Calculated properties

## TiCo2Mn in #225, neutral Ti-on-Mn antisite defect (Ti_Mn), 32-atom cell
LDA results
average outward relaxation of the first-neighbor shell around the defect: -0.015 angstrom
maximum displacement of a host atom from its unrelaxed position: 0.058 angstrom

## In2AlGaN4 in #6, neutral In-on-Ga antisite defect (In_Ga), 32-atom cell
LDA results
average outward relaxation of the first-neighbor shell around the defect: 0.164 angstrom
maximum displacement of a host atom from its unrelaxed position: 0.171 angstrom

## SnSi2C3 in P3m1, neutral C-on-Si antisite (site 2 of 2), 54-atom cell
PBEsol results
average outward relaxation of the first-neighbor shell around the defect: -0.219 angstrom
maximum displacement of a host atom from its unrelaxed position: 0.221 angstrom

## ScGa3Al2N6 in #8, neutral Ga vacancy (V_Ga) (site 3 of 3), 36-atom cell
r²SCAN results
average outward relaxation of the first-neighbor shell around the defect: 0.180 angstrom
maximum displacement of a host atom from its unrelaxed position: 0.249 angstrom

## ZnSnBi2 in #160, neutral Sn vacancy (V_Sn), 28-atom cell
PBE results
average outward relaxation of the first-neighbor shell around the defect: -0.657 angstrom
maximum displacement of a host atom from its unrelaxed position: 1.236 angstrom

## MgNiO2 in R-3m, neutral O vacancy, 28-atom cell
r²SCAN results
average outward relaxation of the first-neighbor shell around the defect: -0.013 angstrom
maximum displacement of a host atom from its unrelaxed position: 0.130 angstrom

## In6PtGe2O9 in #225, neutral O vacancy (V_O) (14-fold site), 36-atom cell
PBE results
average outward relaxation of the first-neighbor shell around the defect: 0.005 angstrom
maximum displacement of a host atom from its unrelaxed position: 0.068 angstrom

## SiGe in C2/m, neutral Ge-on-Si antisite (site 3 of 3), 36-atom cell
r²SCAN results
average outward relaxation of the first-neighbor shell around the defect: 0.038 angstrom
maximum displacement of a host atom from its unrelaxed position: 0.039 angstrom